Relaxed structures from a DFT study of interstitial F at the Si core of the basal 90° Shockley partial in SiC (P63mc)

They can include metastable forms and reference structures, such as a clean host or a free molecule. Learned potentials proposed many of the starting structures, and made any amorphous part.

The defect in the dipole's cell (C448FSi448, charge +3), relaxed in r2SCAN:
897
Lattice="19.5527 -20.1928 -1.5565 17.7566 20.1928 1.5522 0 0 12.3107" pbc="T T T"
C 8.886 -5.507 -0.067
C 17.596 -17.963 -0.022
Si 19.393 -17.337 -0.015
C 19.464 -15.448 -0.016
Si 15.953 -14.785 -0.02
Si 21.256 -14.823 -0.016
C 15.973 -12.902 -0.018
C 21.286 -12.923 -0.016
Si 14.211 -12.266 -0.02
Si 19.518 -12.286 -0.016
Si 24.856 -12.315 -0.022
C 14.203 -10.399 -0.019
C 19.519 -10.397 -0.014
C 24.863 -10.402 -0.016
Si 12.428 -9.785 -0.021
Si 17.742 -9.763 -0.015
Si 23.081 -9.763 -0.013
Si 28.431 -9.768 -0.018
C 12.407 -7.916 -0.024
C 17.714 -7.873 -0.012
C 23.068 -7.85 -0.008
C 28.438 -7.834 -0.011
Si 8.879 -7.354 -0.04
Si 14.166 -7.279 -0.016
Si 19.481 -7.244 -0.009
Si 24.848 -7.212 -0.006
Si 30.229 -7.211 -0.021
C 14.123 -5.405 -0.01
C 19.424 -5.354 -0.004
C 24.816 -5.295 0.003
C 30.253 -5.283 -0.028
Si 10.64 -4.887 -0.022
Si 5.407 -4.815 -0.025
Si 15.866 -4.747 -0.005
Si 21.183 -4.716 -0.001
Si 32.08 -4.698 -0.018
Si 26.601 -4.637 0.03
C 10.65 -3.057 -0.01
C 5.489 -2.929 -0.023
C 15.768 -2.857 0.004
C 21.066 -2.818 0.006
C 32.165 -2.786 -0.027
Si 13.982 -2.253 0.004
Si 3.791 -2.241 0.006
Si 19.246 -2.201 0.006
Si 24.603 -2.135 0.035
Si 30.384 -2.133 -0.036
C 13.784 -0.366 0.03
C 19.044 -0.315 0.013
C 24.169 -0.279 0.015
C 36.02 -0.303 -0.013
C 26.538 -2.69 0.092
C 4.057 -0.348 0.066
Si 5.939 0.241 0.119
Si 11.989 0.229 0.071
Si 27.118 0.537 0.342
Si 9.406 0.203 1.199
C 8.07 -3.031 1.36
Si 25.055 0.53 1.43
C 8.971 2.095 1.411
C 20.243 -17.98 1.527
C 22.127 -15.467 1.524
C 16.816 -15.428 1.518
Si 23.929 -14.853 1.518
Si 18.599 -14.802 1.52
C 13.329 -12.876 1.519
C 18.626 -12.911 1.522
C 23.956 -12.942 1.518
Si 16.864 -12.273 1.52
Si 22.183 -12.298 1.522
C 11.548 -10.408 1.519
C 16.859 -10.396 1.522
C 22.189 -10.398 1.525
C 27.538 -10.411 1.52
Si 9.77 -9.805 1.517
Si 15.084 -9.77 1.521
Si 20.407 -9.764 1.525
Si 25.758 -9.763 1.523
C 9.761 -7.945 1.506
C 15.058 -7.892 1.522
C 20.384 -7.865 1.529
C 25.757 -7.837 1.529
Si 11.525 -7.322 1.521
Si 16.817 -7.255 1.527
Si 22.158 -7.235 1.531
Si 27.543 -7.201 1.531
C 6.254 -5.46 1.511
C 11.504 -5.464 1.526
C 16.763 -5.372 1.533
C 22.106 -5.338 1.536
C 27.549 -5.272 1.54
Si 8.027 -4.879 1.454
Si 13.235 -4.785 1.528
Si 18.514 -4.729 1.536
Si 23.874 -4.692 1.541
Si 29.377 -4.666 1.526
C 2.886 -2.874 1.537
C 13.163 -2.896 1.542
C 18.401 -2.835 1.544
C 29.451 -2.758 1.522
Si 6.372 -2.361 1.522
Si 11.392 -2.31 1.525
Si 16.599 -2.217 1.547
Si 21.914 -2.185 1.549
Si 33.126 -2.184 1.522
C 1.348 -0.319 1.546
C 33.395 -0.286 1.508
Si 35.195 0.34 1.523
Si 29.948 0.4 1.498
C 3.361 2.192 1.546
C 30.1 2.286 1.537
Si 5.192 2.795 1.54
Si 10.755 2.757 1.514
Si 16.152 2.822 1.549
Si 21.459 2.864 1.549
Si 31.879 2.908 1.531
C 5.255 4.696 1.532
C 10.691 4.661 1.529
C 16.07 4.713 1.544
C 21.398 4.745 1.547
C 31.93 4.783 1.531
Si 7.063 5.306 1.506
Si 12.471 5.316 1.538
Si 17.837 5.355 1.544
Si 23.142 5.404 1.549
Si 28.427 5.466 1.531
C 7.08 7.229 1.524
C 12.445 7.229 1.539
C 17.799 7.249 1.542
C 23.12 7.277 1.542
C 28.428 7.321 1.531
Si 10.656 7.853 1.535
Si 16.012 7.87 1.541
Si 21.339 7.885 1.542
Si 26.65 7.919 1.537
C 10.657 9.776 1.538
C 16.005 9.767 1.541
C 21.327 9.761 1.539
C 26.642 9.773 1.531
Si 14.227 10.403 1.54
Si 19.556 10.394 1.54
Si 24.864 10.381 1.535
C 24.863 12.246 1.531
C 14.246 12.314 1.541
C 19.569 12.285 1.54
Si 16.038 12.927 1.541
Si 21.345 12.896 1.538
C 16.09 14.826 1.542
C 21.386 14.777 1.539
Si 17.892 15.446 1.544
C 18.002 17.345 1.548
Si 16.26 17.991 1.545
C 23.755 -2.795 1.555
Si 27.65 -2.11 1.582
C 11.154 -0.421 1.592
C 16.39 -0.331 1.567
C 21.67 -0.3 1.564
Si 3.162 0.301 1.563
Si 14.565 0.286 1.587
Si 19.873 0.326 1.56
C 14.383 2.179 1.552
C 19.722 2.217 1.55
C 24.911 2.382 1.552
Si 26.655 2.999 1.574
C 26.669 4.845 1.555
C 28.172 -0.245 1.656
C 6.747 -0.525 1.754
C 8.277 -0.529 2.468
Si 8.806 -2.359 2.903
Si 8.879 -7.34 3.041
C 8.875 -5.482 3.016
Si 10.613 -4.831 3.047
C 24.419 -0.25 3.032
C 30.832 -0.249 2.991
Si 32.58 0.371 3.033
Si 7.948 2.718 2.969
C 7.959 4.642 3.023
C 17.588 -17.958 3.055
Si 19.39 -17.335 3.061
C 19.461 -15.446 3.06
Si 15.968 -14.765 3.055
Si 21.254 -14.821 3.061
C 15.982 -12.89 3.06
C 21.285 -12.921 3.06
Si 14.216 -12.262 3.058
Si 19.517 -12.285 3.061
Si 24.858 -12.317 3.055
C 14.206 -10.399 3.06
C 19.518 -10.396 3.063
C 24.865 -10.403 3.061
Si 12.43 -9.789 3.058
Si 17.741 -9.763 3.062
Si 23.082 -9.764 3.064
Si 28.431 -9.768 3.061
C 12.413 -7.926 3.055
C 17.713 -7.874 3.065
C 23.069 -7.851 3.068
C 28.437 -7.835 3.069
Si 14.167 -7.28 3.06
Si 19.481 -7.245 3.068
Si 24.85 -7.214 3.068
Si 30.228 -7.212 3.071
C 14.126 -5.406 3.063
C 19.424 -5.356 3.073
C 24.821 -5.298 3.071
C 30.254 -5.286 3.079
Si 5.408 -4.821 3.061
Si 15.865 -4.746 3.072
Si 21.183 -4.718 3.076
Si 32.082 -4.702 3.069
Si 26.607 -4.643 3.064
C 5.495 -2.944 3.069
C 10.572 -2.938 3.055
C 15.762 -2.854 3.082
C 21.066 -2.823 3.084
C 32.174 -2.797 3.071
C 26.563 -2.7 3.057
Si 3.787 -2.251 3.076
Si 13.972 -2.247 3.087
Si 19.248 -2.204 3.085
Si 24.667 -2.14 3.052
Si 30.408 -2.122 3.057
C 3.977 -0.352 3.104
C 13.695 -0.366 3.142
C 19.048 -0.319 3.095
C 36.01 -0.302 3.073
Si 5.772 0.239 3.142
Si 0.523 0.322 3.09
Si 17.241 0.311 3.098
Si 22.547 0.356 3.07
C 6.075 2.129 3.063
C 11.664 2.121 3.085
C 17.072 2.204 3.088
C 22.361 2.24 3.09
C 32.727 2.26 3.06
C 27.541 2.38 3.106
Si 2.504 2.831 3.088
Si 13.453 2.783 3.09
Si 18.823 2.842 3.087
Si 24.068 2.931 3.099
Si 34.509 2.881 3.063
Si 29.29 3.02 3.059
C 13.379 4.683 3.08
C 18.744 4.728 3.084
C 24.037 4.795 3.099
C 29.309 4.859 3.064
Si 9.763 5.278 3.063
Si 15.157 5.336 3.082
Si 20.5 5.371 3.085
Si 25.782 5.45 3.09
Si 31.082 5.453 3.067
C 9.76 7.21 3.073
C 15.123 7.24 3.08
C 20.465 7.257 3.082
C 25.773 7.308 3.081
Si 7.98 7.859 3.067
Si 13.333 7.861 3.08
Si 18.682 7.877 3.081
Si 23.992 7.901 3.082
Si 29.314 7.929 3.07
C 13.331 9.771 3.08
C 18.671 9.764 3.079
C 23.982 9.764 3.076
Si 11.552 10.417 3.078
Si 16.896 10.398 3.08
Si 22.208 10.388 3.077
C 11.564 12.347 3.081
C 16.914 12.299 3.081
C 22.214 12.266 3.076
Si 13.363 12.948 3.08
Si 18.698 12.915 3.08
Si 23.987 12.866 3.069
C 18.749 14.807 3.082
C 13.406 14.855 3.081
Si 20.538 15.424 3.08
Si 15.222 15.462 3.082
C 15.328 17.365 3.082
Si 18.913 17.976 3.09
Si 11.817 0.22 3.187
Si 27.886 0.57 3.33
Si 8.342 0.212 4.29
Si 29.979 0.579 4.4
C 8.056 -3.009 4.493
C 8.799 2.081 4.5
C 20.243 -17.977 4.599
Si 16.767 -17.299 4.592
C 22.127 -15.465 4.598
C 16.818 -15.421 4.597
Si 23.929 -14.851 4.593
Si 18.604 -14.799 4.599
C 13.329 -12.876 4.598
C 18.628 -12.909 4.601
C 23.956 -12.94 4.594
Si 16.866 -12.269 4.599
Si 22.183 -12.298 4.598
C 11.548 -10.409 4.598
C 16.859 -10.393 4.602
C 22.188 -10.399 4.602
C 27.537 -10.411 4.597
Si 9.771 -9.806 4.592
Si 15.084 -9.768 4.6
Si 20.407 -9.764 4.603
Si 25.757 -9.764 4.601
C 9.762 -7.947 4.58
C 15.056 -7.889 4.601
C 20.385 -7.864 4.606
C 25.753 -7.839 4.607
Si 11.523 -7.32 4.585
Si 16.817 -7.255 4.605
Si 22.159 -7.235 4.607
Si 27.536 -7.198 4.606
C 6.255 -5.466 4.593
C 11.502 -5.459 4.58
C 16.763 -5.372 4.61
C 22.112 -5.335 4.611
C 27.523 -5.26 4.613
Si 8.018 -4.869 4.553
Si 13.241 -4.797 4.602
Si 18.514 -4.731 4.613
Si 23.883 -4.691 4.607
Si 29.324 -4.62 4.599
C 2.89 -2.868 4.617
C 13.177 -2.918 4.614
C 18.4 -2.839 4.62
C 23.791 -2.78 4.603
C 29.316 -2.63 4.589
Si 11.41 -2.364 4.625
Si 6.377 -2.301 4.605
Si 16.599 -2.219 4.621
Si 21.935 -2.189 4.613
Si 33.113 -2.178 4.605
Si 27.378 -2.121 4.64
C 1.369 -0.319 4.634
C 16.4 -0.333 4.63
C 21.732 -0.302 4.615
C 33.354 -0.277 4.593
Si 14.589 0.287 4.643
Si 19.898 0.325 4.622
Si 35.187 0.348 4.608
Si 25.14 0.394 4.611
C 3.377 2.187 4.629
C 14.398 2.181 4.624
C 19.731 2.215 4.627
C 24.986 2.277 4.628
C 30.167 2.41 4.588
Si 10.685 2.684 4.598
Si 5.213 2.78 4.624
Si 16.159 2.825 4.624
Si 21.468 2.86 4.627
Si 26.681 2.99 4.619
Si 31.921 2.964 4.587
C 10.657 4.621 4.609
C 5.262 4.686 4.612
C 16.073 4.714 4.621
C 21.401 4.741 4.625
C 26.677 4.833 4.631
C 31.954 4.822 4.605
Si 7.07 5.292 4.585
Si 12.454 5.296 4.615
Si 17.838 5.356 4.621
Si 23.144 5.404 4.63
Si 28.433 5.469 4.608
C 7.083 7.221 4.602
C 12.437 7.218 4.616
C 17.8 7.251 4.619
C 23.12 7.277 4.623
C 28.429 7.322 4.612
Si 10.654 7.854 4.613
Si 16.012 7.871 4.619
Si 21.339 7.886 4.62
Si 26.651 7.92 4.616
C 10.657 9.776 4.617
C 16.005 9.768 4.619
C 21.328 9.761 4.617
C 26.642 9.772 4.61
Si 14.227 10.406 4.619
Si 19.556 10.393 4.618
Si 24.865 10.384 4.612
C 14.245 12.318 4.622
C 19.569 12.284 4.618
C 24.864 12.251 4.608
Si 16.038 12.929 4.621
Si 21.345 12.895 4.616
C 16.088 14.828 4.623
C 21.386 14.775 4.617
Si 17.891 15.448 4.623
C 18 17.349 4.629
Si 16.254 17.991 4.626
C 6.595 -0.405 4.684
C 26.945 -0.253 4.703
Si 3.193 0.296 4.662
C 11.022 -0.534 4.836
C 9.481 -0.556 5.512
Si 8.972 -2.387 5.968
C 17.598 -17.956 6.13
Si 19.398 -17.333 6.138
C 19.466 -15.445 6.139
Si 15.969 -14.766 6.137
Si 21.258 -14.821 6.139
C 15.978 -12.891 6.138
C 21.287 -12.922 6.139
Si 14.212 -12.262 6.138
Si 19.519 -12.284 6.139
Si 24.856 -12.315 6.133
C 14.204 -10.398 6.139
C 19.519 -10.396 6.141
C 24.862 -10.403 6.139
Si 12.428 -9.785 6.136
Si 17.742 -9.762 6.141
Si 23.079 -9.766 6.142
Si 28.43 -9.766 6.138
C 12.407 -7.916 6.133
C 17.714 -7.873 6.143
C 23.064 -7.856 6.146
C 28.433 -7.829 6.145
Si 8.879 -7.353 6.116
Si 14.166 -7.279 6.141
Si 19.481 -7.245 6.146
Si 24.842 -7.222 6.146
Si 30.22 -7.199 6.143
C 8.886 -5.506 6.089
C 14.123 -5.406 6.146
C 19.425 -5.356 6.15
C 30.232 -5.252 6.145
Si 10.64 -4.886 6.134
Si 5.408 -4.815 6.13
Si 15.865 -4.748 6.15
Si 21.185 -4.719 6.15
Si 32.061 -4.679 6.143
C 10.649 -3.057 6.145
C 5.49 -2.93 6.133
C 32.116 -2.75 6.14
Si 30.307 -2.11 6.127
C 36.025 -0.301 6.135
C 30.519 -0.201 6.053
Si 32.593 0.426 6.104
C 11.69 2.122 6.141
C 32.721 2.289 6.14
Si 7.959 2.722 6.088
Si 29.321 3.012 6.12
C 7.962 4.645 6.123
C 29.31 4.847 6.149
Si 9.763 5.282 6.143
Si 31.085 5.456 6.142
Si 7.98 7.859 6.144
Si 23.989 12.863 6.149
C 24.805 -5.311 6.151
Si 26.586 -4.668 6.161
C 15.766 -2.858 6.159
C 21.073 -2.822 6.15
C 26.506 -2.751 6.185
Si 13.981 -2.254 6.159
Si 3.793 -2.241 6.161
Si 19.25 -2.205 6.155
Si 24.627 -2.17 6.162
C 13.781 -0.366 6.184
C 4.059 -0.348 6.221
C 19.052 -0.319 6.159
C 24.36 -0.276 6.162
Si 11.988 0.229 6.226
Si 0.522 0.325 6.157
Si 17.233 0.31 6.17
Si 22.528 0.346 6.163
Si 27.522 0.563 6.22
C 6.105 2.138 6.18
C 17.07 2.202 6.165
C 22.374 2.233 6.165
C 27.573 2.361 6.177
Si 2.502 2.835 6.161
Si 13.464 2.795 6.154
Si 18.823 2.84 6.163
Si 24.094 2.901 6.161
C 13.383 4.69 6.155
C 18.743 4.726 6.16
C 24.047 4.77 6.165
Si 15.159 5.339 6.157
Si 20.499 5.369 6.161
Si 25.786 5.441 6.164
C 9.761 7.212 6.15
C 15.123 7.242 6.157
C 20.464 7.256 6.158
C 25.774 7.3 6.157
Si 13.333 7.861 6.154
Si 18.681 7.877 6.158
Si 23.994 7.9 6.158
Si 29.313 7.93 6.151
C 13.33 9.771 6.156
C 18.671 9.763 6.157
C 23.984 9.762 6.153
Si 11.552 10.417 6.158
Si 16.897 10.398 6.158
Si 22.209 10.386 6.155
C 11.565 12.346 6.166
C 16.915 12.299 6.159
C 22.215 12.265 6.154
Si 18.699 12.915 6.158
Si 13.363 12.951 6.164
C 18.75 14.807 6.16
C 13.403 14.861 6.169
Si 20.54 15.426 6.159
Si 15.219 15.466 6.163
C 15.319 17.372 6.167
Si 18.918 17.977 6.17
Si 5.939 0.241 6.275
Si 9.405 0.203 7.355
C 8.07 -3.031 7.515
Si 8.027 -4.878 7.609
C 33.39 -0.272 7.626
Si 30.271 0.592 7.638
C 8.97 2.095 7.566
C 20.244 -17.978 7.681
Si 16.775 -17.299 7.672
C 22.128 -15.466 7.68
C 16.821 -15.42 7.675
Si 23.93 -14.853 7.674
Si 18.605 -14.797 7.677
C 13.326 -12.88 7.676
C 18.628 -12.908 7.678
C 23.956 -12.942 7.674
Si 16.866 -12.27 7.678
Si 22.183 -12.299 7.678
C 11.548 -10.411 7.675
C 16.859 -10.394 7.679
C 22.188 -10.4 7.68
C 27.537 -10.409 7.676
Si 9.77 -9.806 7.673
Si 15.084 -9.77 7.678
Si 20.406 -9.765 7.681
Si 25.756 -9.764 7.679
C 9.761 -7.946 7.662
C 15.058 -7.892 7.678
C 20.382 -7.867 7.685
C 25.751 -7.839 7.685
Si 11.525 -7.322 7.677
Si 16.818 -7.255 7.683
Si 22.155 -7.239 7.686
Si 27.535 -7.2 7.688
C 6.254 -5.46 7.667
C 11.504 -5.465 7.682
C 16.764 -5.372 7.688
C 22.102 -5.342 7.69
C 27.523 -5.267 7.699
Si 13.235 -4.785 7.684
Si 18.515 -4.73 7.69
Si 23.869 -4.704 7.692
Si 29.324 -4.621 7.69
C 2.888 -2.874 7.692
C 13.163 -2.896 7.698
C 18.403 -2.837 7.695
C 23.755 -2.801 7.695
C 29.319 -2.632 7.69
Si 6.373 -2.361 7.678
Si 11.391 -2.31 7.68
Si 16.599 -2.218 7.7
Si 21.914 -2.194 7.694
Si 33.112 -2.176 7.668
Si 27.398 -2.14 7.731
C 11.153 -0.421 7.747
C 1.351 -0.318 7.698
C 16.388 -0.332 7.716
C 21.692 -0.307 7.689
Si 3.164 0.302 7.717
Si 14.564 0.285 7.74
Si 19.882 0.323 7.696
Si 35.211 0.349 7.662
Si 25.09 0.411 7.706
C 3.362 2.193 7.701
C 14.382 2.178 7.706
C 19.73 2.215 7.699
C 24.989 2.279 7.71
C 30.13 2.379 7.686
Si 5.193 2.795 7.695
Si 10.754 2.757 7.669
Si 16.151 2.822 7.702
Si 21.467 2.861 7.698
Si 26.689 2.987 7.73
Si 31.937 2.968 7.688
C 5.255 4.696 7.687
C 10.69 4.661 7.685
C 16.068 4.713 7.698
C 21.401 4.741 7.698
C 26.679 4.824 7.703
C 31.942 4.817 7.688
Si 7.063 5.306 7.661
Si 12.47 5.316 7.694
Si 17.836 5.355 7.698
Si 23.147 5.393 7.7
Si 28.434 5.464 7.692
C 7.08 7.229 7.68
C 12.444 7.23 7.694
C 17.798 7.25 7.697
C 23.122 7.269 7.696
C 28.43 7.317 7.691
Si 10.655 7.853 7.691
Si 16.011 7.87 7.696
Si 21.341 7.883 7.696
Si 26.651 7.916 7.694
C 10.656 9.777 7.695
C 16.005 9.767 7.696
C 21.329 9.758 7.694
C 26.643 9.771 7.687
Si 14.227 10.404 7.696
Si 19.557 10.393 7.695
Si 24.865 10.381 7.69
C 24.864 12.245 7.686
C 14.246 12.316 7.699
C 19.57 12.284 7.696
Si 16.038 12.929 7.698
Si 21.346 12.895 7.693
C 16.09 14.828 7.7
C 21.387 14.777 7.694
Si 17.892 15.447 7.7
C 18.001 17.346 7.705
Si 16.259 17.993 7.699
C 27.113 -0.227 7.803
C 6.747 -0.525 7.909
C 8.277 -0.529 8.624
Si 8.806 -2.359 9.058
C 30.878 -0.212 9.128
Si 7.948 2.718 9.124
C 17.594 -17.958 9.213
Si 19.393 -17.335 9.219
C 19.463 -15.446 9.217
Si 15.968 -14.768 9.216
Si 21.255 -14.821 9.217
C 15.979 -12.893 9.216
C 21.286 -12.922 9.217
Si 14.212 -12.268 9.218
Si 19.518 -12.285 9.218
Si 24.858 -12.317 9.211
C 14.205 -10.403 9.217
C 19.518 -10.397 9.22
C 24.864 -10.403 9.218
Si 12.43 -9.79 9.214
Si 17.741 -9.764 9.22
Si 23.08 -9.766 9.22
Si 28.43 -9.764 9.217
C 12.414 -7.927 9.21
C 17.713 -7.874 9.222
C 23.063 -7.856 9.225
C 28.434 -7.827 9.226
Si 8.879 -7.34 9.196
Si 14.168 -7.28 9.216
Si 19.48 -7.246 9.224
Si 24.841 -7.222 9.226
Si 30.222 -7.198 9.222
C 8.875 -5.482 9.172
C 14.127 -5.406 9.218
C 19.423 -5.356 9.229
C 24.802 -5.312 9.232
C 30.238 -5.254 9.224
Si 5.408 -4.821 9.216
Si 10.613 -4.831 9.202
Si 15.865 -4.746 9.227
Si 21.183 -4.72 9.231
Si 26.581 -4.665 9.242
Si 32.074 -4.693 9.22
C 5.495 -2.944 9.224
C 10.572 -2.938 9.21
C 15.764 -2.854 9.236
C 21.067 -2.823 9.235
C 32.153 -2.783 9.216
Si 3.787 -2.251 9.231
Si 13.973 -2.247 9.242
Si 19.247 -2.204 9.235
Si 24.609 -2.172 9.237
Si 30.378 -2.114 9.208
C 19.042 -0.318 9.232
C 24.316 -0.28 9.223
C 36.011 -0.299 9.218
Si 0.526 0.324 9.241
Si 17.238 0.311 9.243
Si 22.49 0.348 9.226
Si 32.674 0.394 9.176
C 6.074 2.129 9.219
C 11.664 2.121 9.241
C 17.07 2.203 9.238
C 22.359 2.235 9.237
C 32.743 2.278 9.217
Si 2.505 2.832 9.243
Si 13.452 2.783 9.245
Si 18.821 2.842 9.236
Si 29.293 2.997 9.247
C 7.958 4.641 9.179
C 13.378 4.683 9.235
C 18.742 4.727 9.235
C 24.042 4.769 9.239
C 29.304 4.834 9.233
Si 9.762 5.278 9.219
Si 15.156 5.336 9.237
Si 20.498 5.371 9.236
Si 25.782 5.436 9.245
Si 31.078 5.452 9.231
C 9.759 7.21 9.228
C 15.122 7.241 9.236
C 20.464 7.256 9.234
C 25.773 7.296 9.233
Si 7.98 7.859 9.222
Si 13.332 7.862 9.235
Si 18.681 7.877 9.235
Si 23.993 7.898 9.232
Si 29.311 7.926 9.231
C 13.329 9.773 9.235
C 18.671 9.763 9.234
C 23.984 9.761 9.229
Si 11.55 10.421 9.234
Si 16.897 10.398 9.235
Si 22.21 10.386 9.232
C 16.916 12.299 9.235
C 22.215 12.265 9.231
C 11.56 12.356 9.237
Si 18.699 12.915 9.235
Si 23.988 12.866 9.225
Si 13.361 12.955 9.234
C 18.751 14.806 9.237
C 13.399 14.867 9.233
Si 20.54 15.424 9.235
Si 15.218 15.466 9.236
C 15.317 17.373 9.235
Si 18.915 17.977 9.244
C 26.486 -2.747 9.256
C 3.976 -0.352 9.26
C 13.697 -0.366 9.297
Si 5.772 0.239 9.297
Si 11.818 0.22 9.342
C 27.538 2.371 9.286
Si 24.079 2.9 9.254
Si 27.362 0.581 9.439
F 28.823 0.085 10.161
Si 8.341 0.212 10.446
C 8.056 -3.009 10.649
Si 23.929 -14.851 10.749
C 23.956 -12.941 10.75
Si 9.77 -9.807 10.747
C 9.762 -7.948 10.734
Si 11.524 -7.32 10.74
C 6.254 -5.466 10.748
C 11.502 -5.459 10.735
Si 8.018 -4.869 10.708
C 33.379 -0.276 10.748
Si 30.332 0.576 10.697
C 8.799 2.081 10.656
Si 7.07 5.292 10.74
C 20.243 -17.978 10.756
C 22.127 -15.465 10.755
C 16.815 -15.429 10.753
Si 18.6 -14.803 10.757
C 13.324 -12.889 10.754
C 18.626 -12.911 10.756
Si 16.863 -12.274 10.757
Si 22.183 -12.298 10.755
C 11.548 -10.411 10.751
C 16.858 -10.396 10.758
C 22.188 -10.399 10.759
C 27.537 -10.41 10.752
Si 15.084 -9.769 10.755
Si 20.407 -9.764 10.759
Si 25.758 -9.763 10.757
C 15.057 -7.89 10.756
C 20.383 -7.865 10.763
C 25.753 -7.836 10.764
Si 16.817 -7.255 10.76
Si 22.157 -7.235 10.764
Si 27.536 -7.192 10.769
C 16.763 -5.371 10.765
C 22.106 -5.337 10.771
C 27.522 -5.25 10.782
Si 13.242 -4.796 10.758
Si 18.514 -4.729 10.769
Si 23.876 -4.694 10.776
Si 29.323 -4.607 10.763
C 2.89 -2.868 10.771
C 13.178 -2.918 10.769
C 18.402 -2.835 10.775
C 23.768 -2.789 10.786
C 29.315 -2.612 10.755
Si 11.411 -2.364 10.78
Si 6.376 -2.301 10.761
Si 16.601 -2.217 10.776
Si 21.913 -2.185 10.777
Si 33.126 -2.182 10.752
Si 27.312 -2.088 10.82
C 6.595 -0.405 10.839
C 1.365 -0.318 10.789
C 16.402 -0.331 10.783
C 21.662 -0.302 10.761
Si 3.191 0.296 10.817
Si 14.59 0.288 10.797
Si 19.864 0.325 10.77
Si 35.197 0.346 10.763
Si 24.978 0.369 10.825
C 3.376 2.187 10.785
C 14.398 2.181 10.779
C 19.718 2.216 10.775
C 24.944 2.27 10.798
C 30.162 2.367 10.764
Si 10.686 2.684 10.753
Si 5.213 2.78 10.779
Si 16.159 2.825 10.778
Si 21.454 2.863 10.776
Si 26.65 2.98 10.835
Si 31.935 2.965 10.768
C 10.658 4.621 10.764
C 5.262 4.686 10.767
C 16.073 4.714 10.775
C 21.396 4.743 10.773
C 26.663 4.825 10.789
C 31.948 4.814 10.765
Si 12.454 5.296 10.771
Si 17.839 5.356 10.775
Si 23.14 5.405 10.773
Si 28.424 5.451 10.779
C 7.082 7.221 10.757
C 12.436 7.219 10.771
C 17.8 7.25 10.774
C 23.119 7.276 10.769
C 28.427 7.31 10.769
Si 10.653 7.854 10.767
Si 16.013 7.871 10.773
Si 21.338 7.885 10.772
Si 26.65 7.914 10.771
C 10.655 9.777 10.77
C 16.005 9.768 10.773
C 21.328 9.76 10.771
C 26.642 9.768 10.763
Si 14.228 10.406 10.772
Si 19.556 10.393 10.773
Si 24.865 10.382 10.767
C 24.864 12.249 10.763
C 14.246 12.318 10.772
C 19.569 12.283 10.773
Si 16.039 12.929 10.773
Si 21.345 12.894 10.771
C 16.09 14.828 10.773
C 21.386 14.775 10.772
Si 17.892 15.448 10.776
C 18.001 17.35 10.78
Si 16.257 17.993 10.776
C 26.719 -0.244 10.943
C 11.024 -0.534 10.991
C 9.482 -0.556 11.667
Si 8.972 -2.387 12.123
C 30.73 -0.231 12.25
Si 7.959 2.721 12.243
Si 0.517 0.324 12.316
Si 17.229 0.311 12.329
Si 22.437 0.346 12.32
Si 32.585 0.377 12.302
C 6.105 2.138 12.335
C 11.691 2.122 12.296
C 17.067 2.203 12.321
C 22.336 2.24 12.316
C 32.723 2.262 12.301
Si 2.501 2.834 12.317
Si 13.465 2.795 12.309
Si 18.82 2.84 12.319
Si 24.046 2.936 12.319
Si 29.267 2.946 12.329
Si 34.514 2.881 12.307
C 7.962 4.644 12.278
C 13.384 4.689 12.31
C 18.743 4.726 12.316
C 24.028 4.797 12.31
C 29.299 4.809 12.308
Si 9.763 5.282 12.298
Si 15.16 5.339 12.312
Si 20.499 5.371 12.316
Si 25.776 5.447 12.325
Si 31.07 5.435 12.309
C 9.761 7.212 12.305
C 15.124 7.242 12.312
C 20.465 7.257 12.313
C 25.77 7.305 12.312
Si 7.98 7.859 12.299
Si 13.334 7.86 12.309
Si 18.682 7.876 12.313
Si 23.991 7.9 12.311
Si 29.312 7.927 12.306
C 13.331 9.771 12.31
C 18.671 9.763 12.312
C 23.982 9.763 12.307
Si 11.552 10.416 12.309
Si 16.897 10.398 12.312
Si 22.208 10.387 12.31
C 11.566 12.344 12.309
C 16.915 12.299 12.312
C 22.214 12.265 12.309
Si 13.364 12.948 12.312
Si 18.698 12.916 12.312
Si 23.988 12.863 12.304
C 18.75 14.808 12.314
C 13.407 14.856 12.311
Si 20.539 15.427 12.314
Si 15.223 15.463 12.313
C 15.328 17.369 12.313
Si 18.917 17.977 12.324
C 27.516 2.342 12.356
